First-principles data

crystal  symmetry  method  remark  ΔE_f [eV/atom]  lab value
RuPt2RhAl2  P-4m2  DFT (r2SCAN)  -  -0.2  -
CsRbNa2Zr2O6  Amm2  DFT (r2SCAN)  -  -2.7  -
A15 V3Pd  Pm-3n  LAK  -  -0.1  -
Lu2ScS4  Cm  BEEF-vdW  doubtful: it includes the strain energy of another functional's geometry  -2.0  -
AgSbS2  Pnma  rVV10  -  -0.3  AgSbS2 (phase not stated): formation enthalpy -103 kJ/mol (298 K, EMF)
AgCu4Al3  P3m1  MACE-MPA-0 (machine-learned potential)  -  0.0  -
BaAgCuZn  R3m  DFT-PBEsol  -  -0.1  -
RuAl5  P-62m  hybrid DFT (HSE06)  -  -0.4  -